Calculated properties

compound  case  theory  remark  ΔE<sub>B</sub>(O 1s, initial state) with respect to the pristine-film O average [eV]  initial-state O 1s core-level binding energy shift relative to the same atom in the defect-free structure [eV]
amorphous Ga-Zn mixed oxide with a molar Ga-to-Zn ratio of 2:1  O atom (bonded to 2 Ga and 1 Zn; 3.09 Å from the defect) at interstitial H (charge -1; as a hydroxyl; nearest metals Ga at 2.5 Å, Zn at 2.5 Å, Zn at 2.5 Å, Ga at 3.0 Å and Ga at 3.0 Å)  r2SCAN  not checked against measurements; a learned potential made the glass; metals trap two of the electrons; includes a lasting rearrangement of the glass; without the cell's charged background, about 0.2 eV higher per unit of positive charge; with the core hole its sign may differ  -0.06  0.01
amorphous In-Ga mixed oxide with a molar In-to-Ga ratio of 2:1  O atom (bonded to 2 In and 1 Ga; 3.89 Å from the defect) at an O vacancy (charge 0; the missing O was bonded to 1 In and 2 Ga; nearest metals Ga at 1.7 Å, Ga at 2.0 Å, In at 2.4 Å, In at 2.9 Å and Ga at 3.7 Å)  r2SCAN  not checked against measurements; a learned potential made the glass; it may ionize in a larger cell; with the core hole its sign may differ  -0.20  0.01
a-InGaZnO<sub>4</sub> model prepared by cooling at 3 K/ps  O atom (bonded to 1 In, 1 Ga and 2 Zn; 2.80 Å from the defect) at an O vacancy with one H 2.2 Å away (charge -1; as H on metal; the missing O was bonded to 1 In, 1 Ga and 2 Zn; the metals nearest to the vacant site are Ga at 1.7 Å, Zn at 1.8 Å, Zn at 2.3 Å, In at 2.4 Å and Zn at 2.9 Å)  r2SCAN  not checked against measurements; a learned potential made the glass; metals trap two of the electrons, and in HSE06 such forms are almost never as stable as charge +1; without the cell's charged background, about 0.2 eV higher per unit of positive charge; with the core hole its sign may differ  0.54  0.23
amorphous In-Ga-Zn oxide (In:Ga:Zn = 1:1:2)  O atom (bonded to 1 In, 1 Ga and 1 Zn; to 2 In, 1 Ga and 1 Zn without the defect; 2.58 Å from the defect) at an O vacancy (charge +2; the missing O was bonded to 1 Ga and 3 Zn; nearest metals Zn at 2.1 Å, Zn at 2.3 Å, Ga at 2.9 Å, Zn at 2.9 Å and Zn at 3.4 Å)  r2SCAN  not checked against measurements; a learned potential made the glass; without the cell's charged background, about 0.2 eV higher per unit of positive charge; with the core hole its sign may differ  0.22  0.11